First-principles data

O-deficient site (V_O) with 2 F added, close to the monoclinic HfO2(001)/a-SiO2 interface, within non-crystalline SiO2, 2.0 Å from interface no. 1 | HSE (remark: one site in one model; shallow levels aren't counted) | stable charge across the gap of monoclinic HfO2 0.00 e
N2H4* dissociating to NH2NH* + H* on Ru(10-15) at 2.4 Me-amd/nm², 1.69 nm² cell, Me-amd: N,N'-dimethylacetamidinate | RPBE//rev-vdW-DF2 (remark: the barrier may be too high, as the path starts above the reactants' lowest state; any barrier to entering the layer is left out) | transition-state energy relative to the gas-phase reactant 0.80 eV
IrOCp adsorbed on Ir(100) | rev-vdW-DF2 (remark: an adsorbate's ring lies on the surface, and has nearly left its metal; some starts fell apart, so it may be short-lived) | net QTAIM charge on the adsorbate -0.20 e | adsorption-induced work function change at a coverage of one adsorbate per 1.19 nm² -0.52 eV | maximum harmonic vibrational wavenumber of the adsorbate 3045 cm⁻¹
monoclinic hafnia (P21/c), sulfur substitutional on oxygen paired with a strontium substitutional on hafnium, charge -1, spin 1/2, on the O site with 3 Hf at a mean 2.08 Å, about C1 symmetry, nucleus: O with 4 Hf at 2.14 to 2.29 Å, 2.91 Å from the atom with the most spin | HSE (remark: this charge is never the stable one) | oxygen-17 hyperfine interaction tensor eigenvalue closest to zero -4.06 MHz | principal component of A(¹⁷O) with the second-largest magnitude -4.21 MHz | principal component of A(¹⁷O) with the largest absolute value -10.6 MHz | core-polarization contribution to the ¹⁷O isotropic hyperfine coupling constant 1.55 MHz